Computed values

[r2SCAN-D4/SMD//B3LYP-D4] aqueous cleavage of the Zn-O bond of Zn(OH)(H2O)2-OZn(OH)(H2O)2 (a cluster model of an oxide of In, Ga, Zn or Sn, such as IGZO or ITO) by Cl⁻, extra explicit waters: 3, etchant: 1 M, path: new group binds to the metal first (remark: this method missed its lab check; the change with temperature is unreliable; the metal has fewer neighbors than in many solids, so may react far more easily than its film; the metal may hold too few waters; ωB97M-V's barriers on metals are below measured ones; forms with a further bridge, which can be much lower, were left out): log10 of the Eyring rate constant per bond (s⁻¹) at 80 °C and 1 M etchant = 6.6
[HSE06] an O vacancy with added 2 F near the interface of monoclinic HfO2(001) on amorphous SiO2, 0.7 Å into the monoclinic HfO2 from interface 1 (remark: one site in one model; a metastable level; this method missed its lab check): height of the +1/0 charge-state transition level above the valence band maximum of monoclinic HfO2 = 1.18 eV
[DD-r2SCAN] HZO (Pc), H_i–Ta_Hf complex, chemically ordered alloy, most stable configuration at every charge state (remark: not checked against measurements): minimum eigenvalue of the elastic dipole tensor P(q = -2), electron chemical potential at the VBM (positive for a defect that expands the host) = -0.7 eV, middle eigenvalue of the elastic dipole tensor, charge state -2, E_F at the valence band maximum (positive for lattice expansion) = 4.9 eV, largest principal value of the elastic dipole tensor in charge state -2 with the Fermi level at the VBM (positive for lattice expansion) = 15.6 eV
[r2SCAN] rutile titanium dioxide (P42/mnm), H_i–Mg_Ti complex, charge -1, C1 symmetry, local vibrational mode: the highest of 2, mainly a stretch of O-H (remark: the perfect host has unstable modes in r2SCAN): H→D isotope shift of the defect's harmonic vibrational frequency = -968.4 1/cm, ratio of harmonic wavenumbers before and after replacing the H atom in the defect with deuterium = 1.375, change in harmonic vibrational frequency on ¹⁸O labelling of one ¹⁶O lying 0.97 Å from the H of the defect = -11.3 1/cm
[RPBE//rev-vdW-DF2] reaction I2* → 2 I* on Al-terminated D023-ZrAl3(110) (remark: no saddle was found on the path): E_a along the proposed path (from the adsorbed reactant) = 0.01 eV, highest energy on the proposed pathway, relative to the vapour-phase reactant = -1.08 eV
[G0W0@ωB97X-D3(BJ)//ωB97X-D3(BJ)] gaseous Ru(CO)(tBu-dad), name: carbonyl(1,4-di-tert-butyl-1,4-diazabutadiene)ruthenium (remark: not checked against measurements; a ground state's spin is unsure): ionisation energy of occupied level 25, counted from the highest, degenerate levels grouped = 18.2 eV, ionisation energy of occupied level 26, counted from the highest, degenerate levels grouped = 19.1 eV, ionisation energy of occupied level 27, counted from the highest, degenerate levels grouped = 21.4 eV, ionisation energy of occupied level 28, counted from the highest, degenerate levels grouped = 22.5 eV, ionisation energy of occupied level 29, counted from the highest, degenerate levels grouped = 24.2 eV, ionisation energy of occupied level 30, counted from the highest, degenerate levels grouped = 25.3 eV
[PBEsol] Cu diffusion along the Rh(111)/N-terminated TiN(111) coincidence interface, 16:13 surface unit cells, twist angle 13.9°, in-plane strain in TiN of -0.4% and -0.4% (remark: the same calculation in r2SCAN missed its lab check; an idealized interface): migration energy of the substitutional copper–rhodium vacancy complex along [-101] = 1.88 eV, migration energy of the substitutional copper–rhodium vacancy complex along [1-21] = 1.88 eV
[HSE06 on r2SCAN geometries] amorphous phase of In-Ga-Zn-O with 1:1:2 cation stoichiometry, O atom (bonded to 1 In, 1 Ga and 1 Zn; 2.96 Å from the defect) at an O vacancy holding one H (charge +1; as H on metal; the missing O was bonded to 1 Ga and 2 Zn; nearest metals Ga at 1.9 Å, Zn at 1.9 Å, Zn at 2.5 Å, Ga at 3.3 Å and Zn at 3.4 Å) (remark: such values missed their lab check; a learned potential made the glass): ¹⁷O quadrupole coupling constant (C_Q) = 4.46 MHz
[r2SCAN+rVV10] ZnF2 surface with (110) orientation, ligand transfer F* + Hacac → acac* + HF, which hands acac to a top Zn atom (originally bonded to 5 F), 1.65 nm² surface cell (remark: this method missed its lab check on barriers; a lower path may exist; the product has a lower form): effective barrier including desorption, defined as the largest rise from any state to a later state = 1.93 eV
[HSE06 on r2SCAN geometries] Si0.5Ge0.5(100)-(2×1) with one H per dimer atom plus 3.3 additional O per nm², recoil ejection of SiH from the surface, collective outward-normal kick to SiH, 1 Si-Ge and 2 Si-O surface bonds, Si 1.36 Å below the highest atom, 1.22 nm² cell, 0 K (remark: not checked against measurements): energy cost of removing a neutral SiH group with both fragment and surface held rigid = 11.23 eV
[r2SCAN+rVV10] Ru(0001), with a quarter layer of O in hcp hollows (2×2), band of the C-C stretch of CH bonded to two C and Ru (the 3rd highest in wavenumber of 3 such; 3 modes per cell) at the reacting site after the step RuCp2 → C10H9Ru* + H* (RuCp2 dissociates at a C-H bond of a ring), cell area 1.0 nm² (remark: such values missed their lab check in r2SCAN+rVV10; the product may have lower forms): intensity-weighted harmonic frequency ΣI_iω_i/ΣI_i = 1112 1/cm, harmonic freq. (deuterated, H → D) = 1056 1/cm
[optB86b-vdW on r2SCAN geometries] dinickel silicide (Pnma), solute In atoms, chemical potentials bounded by the elemental phases or spontaneous vacancy formation, competing compounds not considered (remark: the same calculation in r2SCAN missed its lab check): activation energy for Ni-vacancy-mediated diffusion at equilibrium under Ni-rich conditions, referenced to the most stable site = 4.96 eV, activation energy for Ni-vacancy-mediated diffusion at equilibrium under Si-rich conditions, referenced to the most stable site = 1.74 eV
[RPBE//rev-vdW-DF2] reaction Ru(acac)2(CO)2* → Ru(acac)(CO)2* + acac* on Al-terminated RuAl(100) precovered with 1.9 acac per nm², 1.61 nm² cell, acac: acetylacetonate (remark: an adsorbed state may be short-lived; the barrier may be far too high, as the path may not begin at the reactant's lowest pose): E_a from the adsorbed reactant = 1.10 eV
[PBEsol on r2SCAN+rVV10 geometries] ferroelectric Pca2_1 Hf0.5Zr0.5O2(001) film sandwiched between W(110) electrodes under short-circuit conditions, 8 cation planes thick, ordered alloy, bcc W strained to fit the film, abrupt single-domain model, polarization counted from cubic fluorite, with 1/2 O added and 1/2 H added for each outermost cation at its top interface, at the bottom electrode (remark: the same calculation in r2SCAN+rVV10 missed its lab check; includes any change in the interface's bonding): ΔΦ_B for electrons (P away from electrode − P toward electrode) = -0.45 eV
[RPBE on r2SCAN geometries] TiSi2 (Cmcm), La migration by the vacancy mechanism, on Si's site, paired with a vacancy of Si, axes a < c < b, rich limits set by the pure elements or spontaneous vacancies, ignoring other compounds (remark: the same calculation in r2SCAN missed its lab check; diffusion in real samples may be far faster): E_a for diffusion, equilibrium c_v, Ti-rich = -0.09 eV, E_a for diffusion, equilibrium c_v, Si-rich = 0.60 eV
[r2SCAN+rVV10//rev-vdW-DF2] surface reaction CH2C(O)CHC(CH)O_ads → CHC(O)CHC(CH)O_ads + H_ads on single-crystal Ir(100) (remark: not checked against measurements): ΔE_rxn (species adsorbed separately) = -0.15 eV
[HSE06 + one-dimensional multiphonon theory] α-quartz silica, Na_i–Ge_Si complex, total spin moment of 1 μB in the 0 charge state and 0 μB in the -1 charge state, with a metastable structure in the 0 charge state (remark: it has rearranged away from the named sites; one charge is never the lowest (negative U); such values missed their lab check badly, and real capture can be far faster): direct nonradiative multiphonon electron capture cross section at T = 300 K, initial charge state 0 = 2.5e-22 cm², direct nonradiative multiphonon electron capture cross section at T = 150 K, initial charge state 0 = 3e-23 cm², direct nonradiative multiphonon electron capture cross section at T = 450 K, initial charge state 0 = 2.6e-21 cm², C_n (300 K, direct multiphonon capture, defect charge q = 0 before capture) = 4.2e-15 cm³/s, E_a of the electron capture cross section around 300 K, defect initially in charge state 0 = 0.12 eV
[r2SCAN+rVV10] one Cu atom on free-standing graphene with a divacancy whose 4 rim atoms each carry one H, at the transition state for passing through: d_min(Cu–H) = 1.92 angstrom
[RPBE] diffusion of the O interstitial or interstitialcy along the Σ7 (21-30) twin boundary in WC-type TaN (remark: not checked against measurements): barrier height for diffusive migration along [0001] = 1.38 eV, barrier height for diffusive migration along [4-510] = 4.22 eV, lowest-direction migration energy relative to bulk = -2.38 eV, migration barrier in the easiest direction minus the bulk's, plus the segregation energy = -6.02 eV
[PBEsol] GaN(10-10), with one NH2 on each top Ga and one H on each top N, band of the antisymmetric deformation of CH3 bonded to Si (6 modes per cell) at the reacting site after the step N-H* + SiMe3(NMe2) → N-SiMe3* + HNMe2, 1.0 nm² cell (remark: another conformer than in r2SCAN+rVV10; the product may have lower forms): intensity-weighted harmonic frequency ΣI_iω_i/ΣI_i = 1387 1/cm
[HSE06] ferroelectric lithium niobate (R3c), Ba_Nb defect: nearest-neighbor Ba-O distance (charge state -3) = 2.35 angstrom, Ba dopant offset from the lattice site at q = -3 = 0.32 angstrom
[RPBE on r2SCAN geometries] substitutional Be on the W site in amorphous W36Si14N50, avg. over sites (remark: not checked against measurements; a learned potential made the glass; some hops don't start from their lowest state; some hops differ from the host atom's; other atoms move most in some hops; sites were chosen for an easy hop of the host's atom): ΔQ relative to W self-diffusion (ΔE_m − E_b, vacancy mechanism, E_b > 0 for attraction) = -0.87 eV
[PBEsol on HSE06 geometries] wurtzite aluminum nitride, Hf_Al defect, charge -1, spin 1, about Cs symmetry, nucleus: Al with 4 N at 1.87 to 1.91 Å, 5.35 Å from the atom with the most spin, mean of 2 alike (remark: the ground state is unsure): ²⁷Al nuclear quadrupole coupling constant (NQCC) = 2.50 MHz, local spin population from Voronoi analysis = 0.009 electrons
[HSE06 on r2SCAN geometries] amorphous Ga-Zn oxide (Ga:Zn = 2:1), O atom (bonded to 3 Ga; 2.68 Å from the defect) at interstitial H (charge -1; as a hydroxyl; nearest metals Ga at 2.5 Å, Zn at 2.5 Å, Ga at 2.5 Å, Ga at 2.7 Å and Ga at 2.8 Å) (remark: such values missed their lab check; a learned potential made the glass; metals trap two of the electrons): ¹⁷O quadrupole coupling constant (C_Q) = 6.12 MHz
[RPBE on r2SCAN geometries] (100)-oriented Si slab with a 2×1 reconstruction and every dimer atom singly terminated by F, one impact of a neutral 75 eV Ar atom, incident along the surface normal, on a trajectory passing 1.31 Å from the Si atom 2.5 Å below the top and 0.63 Å from the Si atom 3.9 Å below the top, substrate at 0 K, at the moment of maximum force on the projectile (remark: not checked against measurements; one trajectory, not a mean): potential energy referenced to the undisturbed surface and a distant projectile = 33.50 eV
[r2SCAN] near-interface H interstitial in the o-HfO2(100)/a-Al2O3 stack, host a-Al2O3, depth from interface 1: 0.2 Å, bonded neighbors: 1 O at q = +1, 2 Al at q = -1 (remark: one site in one model; its depth differs with its charge; the same calculation in HSE06 missed its lab check): ε(+1/-1) − E_VBM (orthorhombic HfO2) = 3.16 eV
[r2SCAN] P6_3mc GaN with a substitutional Cl_N concentration of 6.1×10²⁰ cm⁻³ (1.39% of N sites), non-SOC calculation, ordered array of neutral impurities, host at its undoped r2SCAN lattice constants (remark: not checked against measurements): free-electron count per dopant = 2
[r2SCAN+rVV10] (0001) face of beta-Si3N4 carrying 6.0 NH2 sites and 6.0 NH sites per nm², band of the Si-N stretch of NH2 bonded to Si (3 modes per cell) at the reacting site before the step N-H* + Ru(EtCp)(dmpd) → N-Ru(EtCp)* + Hdmpd (dmpd = 2,4-dimethylpentadienyl), cell area 1.5 nm² (remark: such values missed their lab check in r2SCAN+rVV10): lowest harmonic normal-mode frequency within the band = 833 1/cm, highest harmonic frequency in the band = 847 1/cm, harmonic vibrational wavenumber for light polarised along the surface normal = 847 1/cm, harmonic vibrational frequency (E ∥ surface) = 834 1/cm
[HSE06 on r2SCAN geometries] Cl_S-doped wurtzite CdS (P63mc, 2.78% of S sites, 5.5×10²⁰ cm⁻³), ordered neutral dopants, r2SCAN+rVV10 lattice parameters of the pristine host, spin-orbit coupling neglected (remark: not checked against measurements): root-mean-square matrix element for electron scattering by dopants, multiplied by the cell volume, at wavevector transfer 0.47 Å⁻¹ and 0.85 eV from the band edge = 66 eV Å³
[r2SCAN ΔSCF on r2SCAN+rVV10 geometries] hydroxylated (1-102) surface of α-Al2O3 with OH coverages of 4.1 nm⁻² (terminal) and 4.1 nm⁻² (bridging), N atom (bonded to 2 C, and to Al of the surface) of intact adsorbed pyridine, areal coverage of 0.82 per square nanometer (remark: not checked against measurements): N 1s core-level shift vs. N bonded to 2 C in gas-phase pyridine = 0.07 eV, initial-state part of the N 1s shift (relative to N bonded to 2 C in gaseous pyridine) = 1.31 eV, final-state (screening) part of the N 1s shift (relative to N bonded to 2 C in gaseous pyridine) = -1.24 eV
[HSE06 on r2SCAN geometries] amorphous gallium-zinc oxide (5:1 Ga:Zn), Ga atom (bonded to 4 O at 1.81 to 1.88 Å) (the 3rd highest in coupling of 4 such), defect-free, melt-quenched sample 6 (remark: such values missed their lab check; a learned potential made the glass): C_Q(⁷¹Ga) = 13.9 MHz
[PBE0-D3(BJ)/SMD//B3LYP-D4] the aqueous cleavage of the Si-N bond of SiF3-N(CH3)SiH3 (a cluster model of SiCN) by acid hydrolysis with H3O⁺, 3 further explicit waters, etchant at 1 mol/L, associative path (remark: this method missed its lab check; in ωB97M-V/SMD it lies below a neighboring minimum, so is no barrier from that side): TS3 free energy referenced to the free reactants (H transfer, 25 °C) = 14.1 kJ mol⁻¹